First-principles data

| compound | system | method | remark | result |
|---|---|---|---|---|
| GeSe glass | reaction Ge-Ge + H2O → Ge-OH + H-Ge of one molecule with one Ge-Ge bond, cleaving one typical 2.56 Å bond, attacked Ge center with 1 Se and 2 Ge ligands, leaving Ge with 1 Se and 3 Ge, angles to the bond at the leaving atom 98°, 128° and 132° | r2SCAN on r2SCAN+rVV10 geometries | barely checked against measurements; a learned potential made the glass; probably about 0.2 eV too low, to judge by coupled cluster on molecules; the attacked bond doesn't fully break; includes a lasting rearrangement of the glass | transition-state energy (relative to the free gas and the empty glass) 1.80 eV |
| Si2N2O glass | reaction Si-N + HCl → Si-Cl + H-N of one molecule with one Si-N bond, at one Si–N bond (1.73 Å) chosen for its low-lying transition state, where the attacked Si has 1 O and 3 N neighbors and the leaving N has 3 Si, at 93° and 156° to the bond | rev-vdW-DF2 on r2SCAN+rVV10 geometries | barely checked against measurements; a learned potential made the glass; probably about 0.2 eV too low, to judge by coupled cluster on molecules; the attacked bond doesn't fully break; a higher saddle may lie on the way | transition-state energy (relative to the free gas and the empty glass) 0.95 eV; activation barrier (from the molecule's lowest state beside the bond) 0.62 eV |